Computed values

1. nickel monosilicide (Pnma), substitutional Pd on the Ni site: r²SCAN (remark: not checked against measurements) solution energy (against bulk Pd and bulk Ni) 0.23 eV
2. surface reaction CH3CH_ads → CH3_ads + CH_ads over Ru(0001): RPBE//rev-vdW-DF2 activation barrier from the adsorbed reactant 1.02 eV